Computed values

Calculations on SnAg3Y3S8 (space group No. 166) with r²SCAN + spin-orbit coupling yield an energy separation of the spin-split valence bands of 0.00 meV, a valence-band linear Rashba/Dresselhaus spin-splitting coefficient of 0.00 eV Å, a conduction-band spin splitting of 0.00 meV and a conduction-band spin-splitting coefficient α of 0.00 eV Å.